Simulation summary

When an O atom (bonded to 2 In and 2 Zn; 3.00 Å from the defect) at interstitial H (charge -1; as H on metal; nearest metals In at 1.7 Å, Ga at 1.8 Å, Ga at 2.5 Å, Zn at 3.1 Å and Ga at 3.4 Å) in amorphous In-Ga-Zn oxide (In:Ga:Zn = 1:2:1) is calculated with r2SCAN (remark: not checked against measurements; a learned potential made the glass; usually not the lowest form at this charge; includes a lasting rearrangement of the glass; without the cell's charged background, about 0.2 eV higher per unit of positive charge; with the core hole its sign may differ), the O 1s BE shift (initial state only) vs. mean O BE of the defect-free film is 0.73 eV and the initial-state O 1s core-level binding energy shift relative to the same atom in the defect-free structure is -0.09 eV.

When an O atom (bonded to 2 Ga and 2 Zn; 3.53 Å from the defect) at interstitial H (charge -1; as H on metal; nearest metals Zn at 1.6 Å, Zn at 1.8 Å, Ga at 3.1 Å, Ga at 3.2 Å and Zn at 3.3 Å) in amorphous Ga-Zn-O with Ga:Zn = 1:1 is calculated with r2SCAN (remark: not checked against measurements; a learned potential made the glass; usually not the lowest form at this charge; without the cell's charged background, about 0.2 eV higher per unit of positive charge; with the core hole its sign may differ), the O 1s BE shift (initial state only) vs. mean O BE of the defect-free film is 0.04 eV and the initial-state O 1s core-level binding energy shift relative to the same atom in the defect-free structure is 0.10 eV.

When an O atom (bonded to 1 In and 2 Ga; to 2 In and 1 Ga without the defect; 1.79 Å from the defect) at an O vacancy (charge +2; the missing O was bonded to 1 In and 2 Ga; nearest metals Ga at 2.1 Å, In at 2.3 Å, Ga at 2.4 Å, Ga at 3.0 Å and In at 3.5 Å) in amorphous In-Ga oxide (In:Ga = 1:1) is calculated with r2SCAN (remark: not checked against measurements; a learned potential made the glass; without the cell's charged background, about 0.2 eV higher per unit of positive charge; with the core hole its sign may differ), the O 1s BE shift (initial state only) vs. mean O BE of the defect-free film is 0.41 eV and the initial-state O 1s core-level binding energy shift relative to the same atom in the defect-free structure is 0.91 eV.

We ran r2SCAN on an O atom (of a hydroxyl; neighbours Zn at 2.12 Å (which has 4 O), In at 2.13 Å (5 O), In at 2.25 Å (6 O); H at 1.023 Å; 1.02 Å from the defect) at interstitial H (charge +1; as a hydroxyl; nearest metals In at 2.6 Å, In at 2.7 Å, In at 2.7 Å, Zn at 2.8 Å and In at 2.9 Å) in amorphous In-Zn-O with In:Zn = 2:1 (remark: not checked against measurements; a learned potential made the glass; includes a lasting rearrangement of the glass; without the cell's charged background, about 0.2 eV higher per unit of positive charge; with the core hole its sign may differ) and found that its O 1s BE shift (initial state only) vs. mean O BE of the defect-free film is 0.84 eV and its initial-state O 1s core-level binding energy shift relative to the same atom in the defect-free structure is 0.49 eV.

When an O atom (bonded to 1 In and 2 Ga; 2.84 Å from the defect) at interstitial H (charge -1; as a hydroxyl; nearest metals Ga at 2.4 Å, Ga at 2.5 Å, Ga at 2.5 Å, In at 2.9 Å and Ga at 3.2 Å) in amorphous In-Ga-O with In:Ga = 1:2 is calculated with r2SCAN (remark: not checked against measurements; a learned potential made the glass; metals trap two of the electrons, and in HSE06 such forms are almost never as stable as charge +1; without the cell's charged background, about 0.2 eV higher per unit of positive charge; with the core hole its sign may differ), the O 1s BE shift (initial state only) vs. mean O BE of the defect-free film is 0.12 eV and the initial-state O 1s core-level binding energy shift relative to the same atom in the defect-free structure is -0.16 eV.

When an O atom (bonded to 3 In and 1 Zn; 2.63 Å from the defect) at an O vacancy holding two H (charge +2; as one H on metal and a hydroxyl; the missing O was bonded to 4 In; nearest metals In at 2.1 Å, In at 2.5 Å, In at 2.6 Å, In at 3.1 Å and In at 3.7 Å) in amorphous In-Ga-Zn oxide (In:Ga:Zn = 3:1:1) is calculated with r2SCAN (remark: not checked against measurements; a learned potential made the glass; without the cell's charged background, about 0.2 eV higher per unit of positive charge; with the core hole its sign may differ), the O 1s BE shift (initial state only) vs. mean O BE of the defect-free film is 0.01 eV and the initial-state O 1s core-level binding energy shift relative to the same atom in the defect-free structure is 0.09 eV.

When an O atom (neighbours Ga at 1.85 Å (which has 4 O), Ga at 1.87 Å (4 O), Ga at 1.91 Å (5 O); 2.41 Å from the defect) at an O vacancy (charge +2; the missing O was bonded to 1 In and 3 Ga; nearest metals Ga at 2.1 Å, Ga at 2.2 Å, Ga at 2.3 Å, In at 2.5 Å and Ga at 3.1 Å) in amorphous 1:4:1 indium-gallium-zinc oxide is calculated with r2SCAN (remark: not checked against measurements; a learned potential made the glass; includes a lasting rearrangement of the glass; without the cell's charged background, about 0.2 eV higher per unit of positive charge; with the core hole its sign may differ), the O 1s BE shift (initial state only) vs. mean O BE of the defect-free film is 0.52 eV and the initial-state O 1s core-level binding energy shift relative to the same atom in the defect-free structure is 0.75 eV.

When an O atom (bonded to 3 In; 3.62 Å from the defect) at interstitial H (charge -1; as H on metal; nearest metals In at 1.9 Å, In at 2.0 Å, In at 2.9 Å, In at 3.3 Å and In at 3.4 Å) in amorphous In2O3 is calculated with r2SCAN (remark: not checked against measurements; a learned potential made the glass; the structure isn't a minimum in HSE06; usually not the lowest form at this charge; without the cell's charged background, about 0.2 eV higher per unit of positive charge; with the core hole its sign may differ), the O 1s BE shift (initial state only) vs. mean O BE of the defect-free film is -0.07 eV and the initial-state O 1s core-level binding energy shift relative to the same atom in the defect-free structure is -0.11 eV.

We ran r2SCAN on an O atom (bonded to 1 In and 3 Zn; 3.87 Å from the defect) at interstitial H (charge -1; as H on metal; nearest metals Zn at 1.6 Å, Zn at 1.8 Å, Zn at 2.2 Å, Zn at 3.3 Å and Zn at 3.3 Å) in amorphous In-Zn-O with In:Zn = 1:5 (remark: not checked against measurements; a learned potential made the glass; usually not the lowest form at this charge; includes a lasting rearrangement of the glass; without the cell's charged background, about 0.2 eV higher per unit of positive charge; with the core hole its sign may differ) and found that its O 1s BE shift (initial state only) vs. mean O BE of the defect-free film is -0.01 eV and its initial-state O 1s core-level binding energy shift relative to the same atom in the defect-free structure is 0.01 eV.

When an O atom (bonded to 1 In and 3 Zn; 3.09 Å from the defect) at an O vacancy (charge 0; the missing O was bonded to 1 In, 1 Ga and 2 Zn; nearest metals Ga at 1.4 Å, Zn at 1.6 Å, Zn at 1.7 Å, In at 2.7 Å and Zn at 3.3 Å) in amorphous 5:1:6 indium-gallium-zinc oxide is calculated with r2SCAN (remark: not checked against measurements; a learned potential made the glass; with the core hole its sign may differ), the O 1s BE shift (initial state only) vs. mean O BE of the defect-free film is 0.06 eV and the initial-state O 1s core-level binding energy shift relative to the same atom in the defect-free structure is 0.05 eV.

We ran r2SCAN on an O atom (bonded to 1 In and 2 Ga; 3.90 Å from the defect) at an O vacancy with one H 4.1 Å away (charge +1; as H on metal; the missing O was bonded to 3 Ga; the metals nearest to the vacant site are Ga at 2.2 Å, Ga at 2.6 Å, Ga at 2.9 Å, Ga at 3.1 Å and Ga at 3.1 Å) in amorphous In-Ga-O with In:Ga = 1:5 (remark: not checked against measurements; a learned potential made the glass; without the cell's charged background, about 0.2 eV higher per unit of positive charge; with the core hole its sign may differ) and found that its O 1s BE shift (initial state only) vs. mean O BE of the defect-free film is 0.34 eV and its initial-state O 1s core-level binding energy shift relative to the same atom in the defect-free structure is 0.42 eV.

When an O atom (bonded to 3 In and 1 Ga; 2.66 Å from the defect) at an O vacancy with one H 4.2 Å away (charge -1; as H on metal; the missing O was bonded to 2 In and 2 Ga; the metals nearest to the vacant site are In at 1.6 Å, Zn at 1.8 Å, Ga at 1.9 Å, Ga at 3.1 Å and Ga at 3.6 Å) in amorphous 2:3:1 indium-gallium-zinc oxide is calculated with r2SCAN (remark: not checked against measurements; a learned potential made the glass; it may ionize in a larger cell; metals trap two of the electrons, and in HSE06 such forms are almost never as stable as charge +1; without the cell's charged background, about 0.2 eV higher per unit of positive charge; with the core hole its sign may differ), the O 1s BE shift (initial state only) vs. mean O BE of the defect-free film is -0.03 eV and the initial-state O 1s core-level binding energy shift relative to the same atom in the defect-free structure is -0.01 eV.

We ran r2SCAN on an O atom (bonded to 2 Ga and 1 Zn; 2.97 Å from the defect) at an O vacancy with one H 3.7 Å away (charge -1; as H on metal; the missing O was bonded to 1 Ga and 3 Zn; the metals nearest to the vacant site are Ga at 1.3 Å, Ga at 1.7 Å, Zn at 2.3 Å, Zn at 3.3 Å and Zn at 3.4 Å) in amorphous 1:3:6 indium-gallium-zinc oxide (remark: not checked against measurements; a learned potential made the glass; metals trap two of the electrons, and in HSE06 such forms are almost never as stable as charge +1; without the cell's charged background, about 0.2 eV higher per unit of positive charge; with the core hole its sign may differ) and found that its O 1s BE shift (initial state only) vs. mean O BE of the defect-free film is -0.24 eV and its initial-state O 1s core-level binding energy shift relative to the same atom in the defect-free structure is -0.07 eV.

When the model's only O atom bonded to five Zr in the amorphous ZrO2 in a stack of amorphous ZrO2 film between (111)-oriented platinum electrodes is calculated with PBEsol on r2SCAN geometries (remark: atoms' shifts narrowly missed their lab check; one small model of the interface; the shift's zero is unsure by a few tenths of an eV), the initial-state O 1s binding-energy shift (relative to the mean line 3 to 5.5 Å from the metal in the amorphous ZrO2) is -0.15 eV.

When an O atom (bonded to 2 In, 1 Ga and 1 Zn; to 1 In, 1 Ga and 1 Zn without the defect; 3.33 Å from the defect) at interstitial H (charge -1; as a hydroxyl; nearest metals Ga at 2.4 Å, Zn at 2.4 Å, In at 2.5 Å, In at 2.8 Å and Ga at 3.3 Å) in a-InGaZnO4 cooled at a rate of 3 × 10¹² K/s is calculated with r2SCAN (remark: not checked against measurements; a learned potential made the glass; it may ionize in a larger cell; metals trap two of the electrons, and in HSE06 such forms are almost never as stable as charge +1; includes a lasting rearrangement of the glass; without the cell's charged background, about 0.2 eV higher per unit of positive charge; with the core hole its sign may differ), the O 1s BE shift (initial state only) vs. mean O BE of the defect-free film is -0.03 eV and the initial-state O 1s core-level binding energy shift relative to the same atom in the defect-free structure is 0.15 eV.

We ran r2SCAN on an O atom (bonded to 4 In; 3.23 Å from the defect) at interstitial H (charge -1; as a hydroxyl; nearest metals In at 2.5 Å, In at 2.7 Å, In at 2.8 Å, In at 3.2 Å and In at 3.3 Å) in amorphous In-Ga-Zn oxide (In:Ga:Zn = 4:1:1) (remark: not checked against measurements; a learned potential made the glass; metals trap two of the electrons, and in HSE06 such forms are almost never as stable as charge +1; includes a lasting rearrangement of the glass; without the cell's charged background, about 0.2 eV higher per unit of positive charge; with the core hole its sign may differ) and found that its O 1s BE shift (initial state only) vs. mean O BE of the defect-free film is 0.02 eV and its initial-state O 1s core-level binding energy shift relative to the same atom in the defect-free structure is -0.04 eV.

We ran r2SCAN on an O atom (bonded to 2 In and 2 Zn; 3.81 Å from the defect) (the higher in shift of 2 such) at an O vacancy (charge +2; the missing O was bonded to 1 In, 1 Ga and 1 Zn; nearest metals Zn at 1.8 Å, Ga at 2.0 Å, In at 2.6 Å, In at 3.3 Å and In at 3.4 Å) in amorphous In-Ga-Zn oxide (In:Ga:Zn = 3:1:2) (remark: not checked against measurements; a learned potential made the glass; the structure isn't a minimum in HSE06; without the cell's charged background, about 0.2 eV higher per unit of positive charge; with the core hole its sign may differ) and found that its O 1s BE shift (initial state only) vs. mean O BE of the defect-free film is 0.03 eV and its initial-state O 1s core-level binding energy shift relative to the same atom in the defect-free structure is -0.11 eV.

When an O atom (bonded to 3 Ga; 3.89 Å from the defect) at interstitial H (charge -1; as a hydroxyl; nearest metals Ga at 2.4 Å, Ga at 2.5 Å, Ga at 2.7 Å, Ga at 3.3 Å and Ga at 3.3 Å) in amorphous Ga2O3 is calculated with r2SCAN (remark: not checked against measurements; a learned potential made the glass; metals trap two of the electrons; includes a lasting rearrangement of the glass; without the cell's charged background, about 0.2 eV higher per unit of positive charge; with the core hole its sign may differ), the O 1s BE shift (initial state only) vs. mean O BE of the defect-free film is -0.12 eV and the initial-state O 1s core-level binding energy shift relative to the same atom in the defect-free structure is -0.09 eV.

When an O atom (bonded to 4 Zn; 3.11 Å from the defect) at interstitial H (charge -1; as H on metal; nearest metals Zn at 1.8 Å, In at 2.0 Å, Zn at 2.8 Å, Zn at 3.0 Å and In at 3.0 Å) in amorphous In-Zn-O with In:Zn = 1:2 is calculated with r2SCAN (remark: not checked against measurements; a learned potential made the glass; usually not the lowest form at this charge; without the cell's charged background, about 0.2 eV higher per unit of positive charge; with the core hole its sign may differ), the O 1s BE shift (initial state only) vs. mean O BE of the defect-free film is -0.20 eV and the initial-state O 1s core-level binding energy shift relative to the same atom in the defect-free structure is -0.02 eV.

When an O atom (bonded to 2 In and 1 Ga; 3.76 Å from the defect) at interstitial H (charge -1; as H on metal; nearest metals Ga at 1.7 Å, Ga at 1.9 Å, Ga at 2.8 Å, Ga at 2.9 Å and In at 3.3 Å) in amorphous 3:2:1 indium-gallium-zinc oxide is calculated with r2SCAN (remark: not checked against measurements; a learned potential made the glass; usually not the lowest form at this charge; without the cell's charged background, about 0.2 eV higher per unit of positive charge; with the core hole its sign may differ), the O 1s BE shift (initial state only) vs. mean O BE of the defect-free film is -0.01 eV and the initial-state O 1s core-level binding energy shift relative to the same atom in the defect-free structure is -0.03 eV.

We ran r2SCAN on an O atom (bonded to 1 Ga and 3 Zn; 3.26 Å from the defect) at interstitial H (charge -1; as H on metal; nearest metals Zn at 1.6 Å, Ga at 2.9 Å, Zn at 3.0 Å, Zn at 3.2 Å and Ga at 3.4 Å) in amorphous Ga-Zn-O with Ga:Zn = 1:2 (remark: not checked against measurements; a learned potential made the glass; usually not the lowest form at this charge; without the cell's charged background, about 0.2 eV higher per unit of positive charge; with the core hole its sign may differ) and found that its O 1s BE shift (initial state only) vs. mean O BE of the defect-free film is 0.05 eV and its initial-state O 1s core-level binding energy shift relative to the same atom in the defect-free structure is -0.14 eV.

We ran r2SCAN on an O atom (bonded to 3 In and 1 Ga; 3.21 Å from the defect) at an O vacancy (charge +2; the missing O was bonded to 2 In and 1 Ga; nearest metals Ga at 2.1 Å, In at 2.4 Å, In at 2.4 Å, Zn at 2.9 Å and In at 3.5 Å) in amorphous 10:1:1 indium-gallium-zinc oxide (remark: not checked against measurements; a learned potential made the glass; without the cell's charged background, about 0.2 eV higher per unit of positive charge; with the core hole its sign may differ) and found that its O 1s BE shift (initial state only) vs. mean O BE of the defect-free film is 0.30 eV and its initial-state O 1s core-level binding energy shift relative to the same atom in the defect-free structure is 0.12 eV.

We ran r2SCAN on an O atom (bonded to 2 In and 1 Ga; to 3 In and 1 Ga without the defect; 2.72 Å from the defect) at an O vacancy (charge 0; the missing O was bonded to 1 In and 2 Ga; nearest metals In at 1.5 Å, Ga at 1.9 Å, In at 3.2 Å, Ga at 3.2 Å and Ga at 3.4 Å) in amorphous In-Ga oxide (In:Ga = 2:1) (remark: not checked against measurements; a learned potential made the glass; includes a lasting rearrangement of the glass; with the core hole its sign may differ) and found that its O 1s BE shift (initial state only) vs. mean O BE of the defect-free film is -0.19 eV and its initial-state O 1s core-level binding energy shift relative to the same atom in the defect-free structure is -0.09 eV.

We ran r2SCAN on an O atom (bonded to 1 In, 1 Ga and 1 Zn; 3.33 Å from the defect) at an O vacancy (charge 0; the missing O was bonded to 1 In and 3 Zn; nearest metals Zn at 1.5 Å, In at 1.9 Å, Zn at 2.3 Å, Zn at 2.5 Å and Zn at 3.7 Å) in amorphous 2:1:2 indium-gallium-zinc oxide (remark: not checked against measurements; a learned potential made the glass; with the core hole its sign may differ) and found that its O 1s BE shift (initial state only) vs. mean O BE of the defect-free film is 0.13 eV and its initial-state O 1s core-level binding energy shift relative to the same atom in the defect-free structure is 0.23 eV.